DFT results

When an Al atom (in C3H9AlNO; bonded to O and N, and to 2 N of the surface) of the adsorbed product of the step N-AlMe(OiPr)* + NH3 → N-Al(NH2)(OiPr)* + CH4 (earlier: AlMe2(OiPr) monomer binds at N-H and loses Me as CH4) on AlN(10$\bar{1}$0) with one NH$_{2}$ on each surface Al atom and one H on each surface N atom (surface coverage 1.08 nm⁻²) is calculated with HSE06 ΔSCF on r2SCAN+rVV10 geometries (remark: not checked against measurements; the product may have lower forms), the Al 2p3/2 binding energy shift vs. gaseous dimethylaluminum isopropoxide (reference Al bonded to O and 2 C) is -1.77 eV.

When the point defect Cu$_{Zn}$ in zinc(II) oxide (most stable geometry for each charge state) is calculated with DD-r2SCAN (remark: not checked against measurements), the trap level E$_{t}$ − E$_{v}$ (0/+) is 0.55 eV, the d(E$_{T}$ − E$_{V}$)/dp, +1/0 level is -4 meV/GPa and the d[E$_{C}$ − ε(+1/0)]/dP is 20 meV/GPa.

When the mean line of the regular Hf atoms 3 to 5.5 Å from the metal in the amorphous HfO2 in a stack of amorphous HfO$_{2}$ layer between (001)-oriented TiN electrodes with an additional 5.2 oxygen atoms per square nanometre is calculated with PBEsol ΔSCF on r2SCAN geometries (remark: one small model of the interface; the stack has a lower, rebuilt form; the oxide's binding energies are probably too high), the Hf 4f binding-energy shift from gaseous HfF$_{4}$ (Fermi-level reference for the solid, vacuum-level reference for the gas) is -8.79 eV.

We ran harmonic transition-state theory on RPBE//rev-vdW-DF2 on SiClI_ads → SiCl_ads + I_ads on silicon-terminated NbSi$_{2}$(10$\bar{1}$2) (remark: the saddle has no imaginary mode on a rigid slab; the surface itself rearranges) and found that its log10(k$_{1}$/s⁻¹), forward step, T = 200 °C is 11.3, its log10(k$_{1}$/s⁻¹), forward step, T = 300 °C is 11.5, its log10(k$_{1}$/s⁻¹), forward step, T = 400 °C is 11.6 and its lg(k$_{rev}$/s⁻¹) at 300 °C, site-normalised, unit coverages is 3.5.